DFT results

Calculations on Dy₂Ta₃Ge₄ (P2₁/c) with r2SCAN meta-GGA yield a formation energy from the elements of -0.7 eV per atom.
Calculations on TmFe4Si2 (P42/mnm) (no spin) with r2SCAN meta-GGA yield a volume of 13 Å³/atom.
Calculations on the point defect Heᵢ in Hf₂BBi (P6₃/mmc) with r2SCAN meta-GGA yield a He binding energy (one added atom) of -2.64 eV, a relaxation volume of one He interstitial of 10.1 Å3 and a change in total magnetization of the cell upon insertion of one He atom of 0.00 μB.
Calculations on FeNi8 (I4/mmm) with r2SCAN meta-GGA yield a maximum local moment m_max of 3.11 μB, a saturation magnetization of 1.05 T, an absolute DOS spin polarization at E_F of 58 % and an energy gain of the FM state over the most stable alternative spin configuration of 58 meV per magnetic atom.